Simulation summary

Na5InO4 (Pmmn) by DFT (r2SCAN) -> bulk modulus 56 GPa
CaY4Au5 (P4/mmm) by DFT (r2SCAN) -> bulk modulus 82 GPa
Sc2PdB6 (Pbam) by DFT (r2SCAN) -> bulk modulus 204 GPa
Ce4Rh4Si3 (C2/c) by DFT (r2SCAN) -> bulk modulus 88 GPa
ScAu4Zn2Al (R-3m) by DFT (r2SCAN) -> bulk modulus 117 GPa
δ-Pd2Al3 by DFT (r2SCAN) -> bulk modulus 141 GPa
V3Mo3Al2 (R32) by DFT (r2SCAN) -> bulk modulus 202 GPa
ordered Ba0.875Sr0.125 (Fm-3m) by DFT (r2SCAN) -> bulk modulus 8 GPa
ordered ZnW0.5Mo0.5N2 (P-6m2) by DFT (r2SCAN) -> bulk modulus 283 GPa
YPdPt2Ga2 (P-3m1) by DFT (r2SCAN) -> bulk modulus 136 GPa
Y2MgNi4Ge3 (P-4m2) by DFT (r2SCAN) -> bulk modulus 120 GPa
ZrNi2 (Fd-3m) by DFT (r2SCAN) -> bulk modulus 181 GPa
V2O3F2 (P-1) by r²SCAN+U -> bulk modulus 77 GPa
C6H6AgNO4 (P21/c) by r²SCAN+rVV10 -> bulk modulus 27 GPa
Mg8Ir4B (Fd-3m) by DFT (r2SCAN) -> bulk modulus 96 GPa
Zr5Mn4Cu (P4/mmm) by DFT (r2SCAN) -> bulk modulus 88 GPa